Simulation summary

Compound & Symmetry & Case & Method & Remark & Result \\
\hline
ZrTe$_{2}$ & R$\bar{3}$m, No. 166 & nanosheet, 1-layer & MS-PBEl & - & density of states within about 0.2 eV of the Fermi level 0.286 states/eV per atom \\
La$_{2}$Pd$_{6}$Al(10$\bar{1}$0) surface & P$\bar{3}$m1, No. 164 & 14.9 Å thick & r2SCAN & - & density of states within about 0.2 eV of the Fermi level 0.376 states/eV per atom \\
WRh3 & P63/mmc & (10-11) surface, 9.6 Å film & r2SCAN+SOC & - & density of states within about 0.2 eV of the Fermi level 0.973 states/eV per atom \\
Zr2InAl & Pmmm & (110) surface, 10.0 Å film & PBEsol+SOC & - & density of states within about 0.2 eV of the Fermi level 0.968 states/eV per atom \\
ZrMn$_{6}$Ge$_{6}$(10$\bar{1}$1) surface & P6/mmm, No. 191 & 3.8 Å thick & r2SCAN & - & density of states within about 0.2 eV of the Fermi level 0.590 states/eV per atom; spin polarisation near the Fermi level -28.87 %; largest spin moment on one atom 3.893 μB \\
TaPt2Pd & Pmmn & - & PBEsol & - & density of states within about 0.2 eV of the Fermi level 0.429 states/eV per atom; shear modulus (Hill average) 103.0 GPa; Young's modulus (Hill average) 275.0 GPa; Poisson's ratio (Hill average) 0.334; longitudinal speed of sound in a polycrystal 4.730 km/s; transverse speed of sound in a polycrystal 2.360 km/s \\
Hf$_{2}$CrN$_{3}$(001) surface & Immm, No. 71 & 9.2 Å thick & HSE06 & - & density of states within about 0.2 eV of the Fermi level 0.204 states/eV per atom; spin polarisation near the Fermi level 20.15 %; largest spin moment on one atom 2.707 μB \\
TiIn$_{2}$(100) surface & Cmmm, No. 65 & 8.5 Å thick & r2SCAN+SOC & - & density of states within about 0.2 eV of the Fermi level 0.770 states/eV per atom \\
Mn$_{3}$P(001) surface & Cmcm, No. 63 & 5.2 Å thick & r2SCAN+rVV10 & not the ground state & density of states within about 0.2 eV of the Fermi level 0.566 states/eV per atom; spin polarisation near the Fermi level -20.95 %; largest spin moment on one atom 3.995 μB \\
Sc$_{4}$AuGa$_{3}$ & P4/mmm, No. 123 & - & PBEsol & - & density of states within about 0.2 eV of the Fermi level 0.722 states/eV per atom; shear modulus (Hill average) 38.36 GPa; Young's modulus (Hill average) 101.0 GPa; elastic constant C11 117.2 GPa; elastic constant C12 79.46 GPa; elastic constant C13 80.83 GPa \\
Zr6RuIn & R-3 & (10-10) surface, 7.0 Å film & optB88-vdW & - & density of states within about 0.2 eV of the Fermi level 1.306 states/eV per atom \\
Ta$_{3}$Mo$_{4}$Cr & P4/mmm, No. 123 & - & HSEsol & - & density of states within about 0.2 eV of the Fermi level 0.417 states/eV per atom \\